Calculated properties

Compound  Case  Theory  Remark  Result
heavily Ge-doped diamond (Fd-3m, doping concentration 5.5 × 10²¹ cm⁻³, 3.12% of C lattice sites)  neutral dopants on a regular lattice, r2SCAN cell of the dopant-free crystal, SOC off  HSE06 on r²SCAN geometries  not checked against measurements  energy of the lowest VBM-derived level in the doped crystal relative to the undoped VBM -2.058 eV; VBM spectral weight (lowest split component) 10 %; dopant-induced energy shift of the second-lowest-lying state split from the valence-band edge 0.342 eV; spectral weight in the next-to-lowest level arising from valence band edge splitting 85 %
amorphous gallium-zinc oxide (2:1 Ga:Zn)  Ga atom (bonded to 4 O; 3.48 Å from the defect) at an O vacancy (charge 0; the missing O was bonded to 2 Ga and 1 Zn; nearest metals Ga at 1.2 Å, Ga at 1.5 Å, Zn at 2.7 Å, Ga at 3.5 Å and Zn at 3.6 Å)  LAK on r²SCAN geometries  such values missed their lab check; a learned potential made the glass; includes a lasting rearrangement of the glass  C_Q(⁷¹Ga) 11.2 MHz
one Si atom replacing C in the vicinity of the SiO2/4H-SiC(11-20) interface  in 4H-SiC, 6.8 Å from interface 1, site coordinated by 4 Si  hybrid DFT (HSE06)  one site in one model; this method missed its lab check  vertical transition level for charge +1 to 0 above the VBM of 4H-SiC 0.64 eV; E_rel (q: +1 → 0, after the vertical transition) 0.38 eV; vertical transition level for charge 0 to +1 above the VBM of 4H-SiC -0.03 eV; E_rel (q: 0 → +1, after the vertical transition) 0.30 eV; configuration-coordinate difference ΔQ between the +1 and 0 charge states 0.9 amu^½ Å
antipolar o-HfO2 (Pbca) with 1.56% anion-site C doping compensated by V_O on 1.56% of O sites  no external stress, supercell composition Hf32CO62  r²SCAN+rVV10  -  mean Bader net atomic charge on hafnium 2.71 e; mean Bader net atomic charge on oxygen -1.37 e; mean Bader net atomic charge on carbon -1.97 e